gaseous [Bi(OEt)3]2
functional: PBE0-D3(BJ)
closest Bi-O separation between the central atom and its ligands: 2.061 angstrom
maximum Bi-O distance between the central atom and its ligands: 2.650 angstrom
q<sub>IAO</sub> of the central Bi: 1.48 e
net Bader charge on the Bi center: 1.86 e
central atom–central atom distance: 3.625 angstrom

gaseous Bi(OtBu)3, name: tris(tert-butoxo)bismuth
functional: ωB97X-D3(BJ)
shortest Bi–O bond length (central atom to ligand): 2.030 angstrom
longest Bi(center)–O(ligand) distance: 2.065 angstrom
smallest angle subtended at bismuth by two bonded oxygen atoms: 93 deg
∠(O–Bi–O)_max: 99 deg